formula, symmetry, system, method, remark, incompressibility [GPa]
trigonal Li2 Sb4 Sr3 Zn2, No. 164, -, MACE-MPA-0 (machine-learned potential), -, 39
tetragonal Cd1 Mg4 S2 Se3, No. 119, -, DFT-PBEsol, -, 53
trigonal In2 Rh2 Sn1, No. 164, -, DFT-r2SCAN, -, 136
Rb3RhH6, Fm-3m, -, PET-OMat-S (machine-learned potential), -, 21
trigonal C2 Lu3, No. 164, -, DFT-r2SCAN, -, 62
Zr2WAl, P4/mmm, on the lattice of Ti2WAl, optPBE-vdW, -, 233
ZrTe3, P4/mmm, -, DFT-r2SCAN, -, 65
tetragonal Sr1 Te3, No. 113, -, DFT-r2SCAN, -, 30
tetragonal Ag2 Hg1 Pd4 Zn1, No. 123, -, DFT-PBEsol, -, 154
trigonal Ba3 Mn2 O9 Sc1, No. 164, -, CHGNet 0.3.0 (machine-learned potential), not the ground state, 116
cubic Mo3 Pd1, No. 223, -, SevenNet-0 (machine-learned potential), -, 257
trigonal H1 Mg1 Ra1 Sb1, No. 156, using the RaMgAsH cell parameters, DFT-PBEsol, -, 59